crystal  case  method  remark  result
the reaction CH2C(CH2)CHO* → CH2C(CH2)CO* + H* on Ru(0001)  -  rev-vdW-DF2  this method missed its lab check  E_a from the adsorbed reactant 0.33 eV
reaction Mo(CH3NCH2)(N(CH3)2)3* → Mo(N(CH3)2)3* + CH3NCH2* on Mo(110)  -  RPBE//rev-vdW-DF2  -  E_a from the adsorbed reactant 0.29 eV
dissociation step Mo(HBr)(NH₂)Br₂(ad) → Mo(NH₂)Br₂(ad) + HBr(ad) on β-Mo₂N(001) with mixed Mo/N termination  -  r²SCAN+rVV10//rev-vdW-DF2  the same calculation in rev-vdW-DF2 missed its lab check  E_a from the adsorbed reactant 0.46 eV
the reaction Ti(NH)F2* → Ti(HF)NF* on N/Ti-terminated TiN(100)  -  optB88-vdW//rev-vdW-DF2  the same calculation in rev-vdW-DF2 missed its lab check  E_a from the adsorbed reactant 2.89 eV
elementary step SiI₂N(CH₃)₂* + * → SiIN(CH₃)₂* + I* on tetragonal WSi₂(112) with Si termination  -  optB88-vdW//rev-vdW-DF2  the same calculation in rev-vdW-DF2 missed its lab check  E_a from the adsorbed reactant 0.05 eV
Cl transfer from adsorbed SiCl₄ to the Si/Ti-terminated C54-TiSi₂(131) surface (unit cell with a < b < c) to give SiCl₃* and Cl*  -  optB88-vdW//rev-vdW-DF2  the same calculation in rev-vdW-DF2 missed its lab check  E_a from the adsorbed reactant 0.10 eV; transition-state energy referenced to the vapor-phase reactant -0.79 eV
Al(CH₃CH(CH₂)CH₃)(acac)_ads → Al(CH₃CH(CH₂)CH₃)_ads + acac_ads on a CoAl(110) slab with a mixed Al/Co surface layer  acac: acetylacetonate  RPBE//rev-vdW-DF2  the program warned about an electronic state; the saddle has no imaginary mode on a rigid slab; DFT didn't follow the whole path  E_a from the adsorbed reactant 0.85 eV
*CH₂CNHCH → *CH₂CNHC + *H over Co(0001)  -  optB88-vdW//rev-vdW-DF2  the same calculation in rev-vdW-DF2 missed its lab check  E_a from the adsorbed reactant 0.63 eV
reaction Ir(EtCp)(CO)* → Ir(CO)* + (EtCp)* on Ir(111)  -  rev-vdW-DF2  this method missed its lab check  E_a from the adsorbed reactant 0.67 eV
Al(N(CH₃)₂)F₂* → AlF₂* + N(CH₃)₂* on RhAl(110) (mixed Al/Rh termination)  -  r²SCAN+rVV10//rev-vdW-DF2  the same calculation in rev-vdW-DF2 missed its lab check  E_a from the adsorbed reactant 0.78 eV; transition-state energy referenced to the vapor-phase reactant -1.93 eV
splitting of chemisorbed or physisorbed AlH(CH₃)₂Cl into AlH(CH₃)Cl* + CH₃* on aluminum-terminated θ-CuAl₂(001)  -  rev-vdW-DF2  this method missed its lab check; an adsorbate has partly split  E_a from the adsorbed reactant 0.42 eV
*AlH₂I → *AlHI + *H over Cu(111)  -  rev-vdW-DF2  this method missed its lab check  E_a from the adsorbed reactant 0.09 eV; transition-state energy referenced to the vapor-phase reactant -1.88 eV